First-principles data

Calculations on a neutral Hf atom interacting with a neutral Tl atom in vacuum (lowest-lying state found, measured from the free-atom dissociation limit) with scalar-relativistic r²SCAN (remark: not checked against measurements; lacks spin-orbit coupling, which matters here) yield a V(r = 1.2 Å) of 134.5 eV, a V(r = 1.3 Å) of 88.77 eV, a V(r = 1.4 Å) of 59.26 eV, a V(r = 1.5 Å) of 39.89 eV, a V(r = 1.6 Å) of 26.88 eV and a V(r = 1.8 Å) of 11.73 eV.